With PET-OMat-S (machine-learned potential), we obtain for SrCoAl2 in P21/m a ΔHf of -0.29 eV/atom.
With PBEsol, we obtain for NbV4Rh5 in P4/mmm, #123 a ΔHf of -0.39 eV/atom.
Calculations on CsAcS2 in P6_3/mmc, #194 with SCAN+rVV10 yield a ΔHf of -2.21 eV/atom.
Calculations on AgIn in Pm-3m with r²SCAN yield a ΔHf of 0.05 eV/atom.
With vdW-DF3-opt1, we obtain for GeP4S7 in P-3m1, #164 a ΔHf of -0.14 eV/atom.
Calculations on Pt4Al5Ge in Cmmm, #65 with PBEsol yield a ΔHf of -0.67 eV/atom.
Calculations on TiWIr6 in P-6m2 with PBEsol yield a ΔHf of -0.57 eV/atom.
With r²SCAN, we obtain for HfPtO4 in I4_1md, #109 a ΔHf of -2.22 eV/atom.
With r2SCAN+rVV10, we obtain for Na2Cu2CrTe4 in C2/m, #12 (remark: doubtful: it includes the strain energy of another functional's geometry) a ΔHf of -0.53 eV/atom.
Calculations on MgGeTeO6 in P312, #149 with RPA@r2SCAN yield a ΔHf of -1.86 eV/atom.
With r²SCAN, we obtain for Ba2InP2 in Cmc21 a ΔHf of -0.99 eV/atom.
With PBEsol, we obtain for GeIn2S4 in I-4m2 a ΔHf of -0.39 eV/atom.